DFT results

compound & symmetry & theory & result \\
\hline
monoclinic PaK$_{5}$S$_{5}$ & C2/m, no. 12 & r²SCAN+rVV10 & formation energy relative to the convex hull 40 meV/atom; cohesive energy E$_{c}$ 4.02 eV atom⁻¹; theoretical density 2.87 g cm⁻³; DFT+SOC formation energy -1.585 eV atom⁻¹ \\
orthorhombic Zn$_{3}$AuLa$_{3}$ & Imm2, no. 44 & DFT-r2SCAN & density of electronic states at ε$_{F}$ 0.90 per eV per atom \\